DFT results

With PBE, we obtain for the (1 1 0) surface plane of cubic In (indium metal) in No. 229 (16.2-Å-thick slab) a density of states N(E) averaged over approximately E_F ± 0.2 eV of 0.555 states/eV per atom. Calculations on an ultrathin sheet of hexagonal NbSe2 (niobium(IV) selenide) in No. 194 (2L) with LDA (VWN) yield a density of states N(E) averaged over approximately E_F ± 0.2 eV of 0.866 states/eV per atom. Calculations on a thin film exposing the (110) face of AlCu (thickness of about 14 Å, with substitution of the outermost Al by Sn) with PBEsol yield a density of states N(E) averaged over approximately E_F ± 0.2 eV of 0.310 states/eV per atom. Calculations on tetragonal SrRh2Ge2 in No. 139 with r²SCAN yield a density of states N(E) averaged over approximately E_F ± 0.2 eV of 0.293 states/eV per atom.